According to r²SCAN+rVV10, a Mn substitutional on Fe (Mn_Fe) (site 2 of 2) in Fe₂TlSnO₆ in R3 (1/8 substitution) (remark: doubtful: the cells may differ in a second way, such as a distortion that only some of them made, so their differences needn't come from the stated change) has a density of states within about 0.4 eV of the Fermi level of 0.323 states/eV per atom, a spin polarisation near the Fermi level of -9.60 % and a net spin moment of the cell of 0.565 μB.
According to HISS, neutral interstitial In (Inᵢ) in La₁₀In₃Sb₃ in P-62m (32 atoms/cell) has a density of states within about 0.4 eV of the Fermi level of 0.730 states/eV per atom.
At the DFT (PBEsol) level, a neutral Cu-on-Ni antisite defect (Cu_Ni) in Ni₂Cu₇ in P-62m (27 atoms/cell) shows a density of states within about 0.4 eV of the Fermi level of 0.581 states/eV per atom.
According to r2SCAN meta-GGA, a neutral C-on-Si antisite defect (C_Si) (site 5 of 12) in Si₆C in R3m (42 atoms/cell) has a density of states within about 0.4 eV of the Fermi level of 0.068 states/eV per atom.